Simulation summary

crystal  system  functional  remark  result
MoCl5 adsorbed on fluorinated anatase TiO2(101), with 5.2 terminal F and 5.2 bridging F per nm²  molecular adsorption, coverage 0.86 nm⁻²  rev-vdW-DF2//r²SCAN+rVV10  not checked against measurements; the gap nearly closes, so it's sensitive to the cell and method  adsorption energy (negative if bound) -0.56 eV
Ge(111), with one H on each top Ge atom  etch step I(g) → I (on its neighbour Ge), with the surface's Ge-Ge (the named bond) parted, which frees GeI3 (the first reaction of I• near the Ge-Ge back bond of (*Ge)GeI3), 1.25 nm² cell  transition-state theory on RPBE//r²SCAN+rVV10  r2SCAN+rVV10 missed its lab check on barriers; a barrierless path may exist; a lower path may exist; another bond may react more easily; semilocal DFT tends to lower or remove radicals' barriers; without the halogen atom's spin-orbit coupling  log10 of the reaction rate per free site (s⁻¹) from the gas at 1 Torr and 25 °C -3.6; log10 of the reaction rate per free site (s⁻¹) from the gas at 1 Torr and 250 °C -0.3; log10 of the reaction rate per free site (s⁻¹) from the gas at 1 Torr and 600 °C 1.5
amorphous Ga2O3  one N2 molecule, at one cell's bottleneck, centred 1.81 Å from the nearest atom of the undisturbed glass, closest contact N to O 2.26 Å  transition-state theory on r²SCAN+rVV10  not checked against measurements; a learned potential made the glass; bonds of the glass change; for the intact gas, which may also react with the glass; the barrier is only a lower bound for its path; uncertain by an order of magnitude or more; a real film may be far more permeable  log10 of that cell's dilute-gas permeability in mol/(m s Pa) at 25 °C -74.3; log10 of that cell's dilute-gas permeability in mol/(m s Pa) at 200 °C -52.6; log10 of that cell's dilute-gas permeability in mol/(m s Pa) at 400 °C -41.5
m-zirconia  arsenic substitutional on oxygen (AsO), O site with 4 Zr ligands, mean bond length 2.21 Å, net spin moment 1 μB when the charge is +4 and 0 μB when it is +3  HSE06  it has rearranged away from the named sites; one charge is never the lowest (negative U); the host also self-traps holes; such energies were too low in their lab check  vertical photoluminescence energy for hole capture at charge +3 0.81 eV; vertical hole photoionization energy of the defect in charge state +4 2.54 eV